Calculated properties

We ran r2SCAN meta-GGA on an O atom (bonded to 3 In and 1 Ga; to 2 In and 1 Ga without the defect; 3.85 Å from the defect) at interstitial H (charge +1; as a hydroxyl; nearest metals In at 2.4 Å, In at 2.7 Å, Zn at 2.8 Å, Ga at 2.8 Å and In at 2.9 Å) in a-InGaZnO4 (remark: such values missed their lab check; a learned potential made the glass) and found that its ¹⁷O NMR quadrupolar coupling parameter C_Q is 2.54 MHz and its electric field gradient asymmetry parameter is 0.70.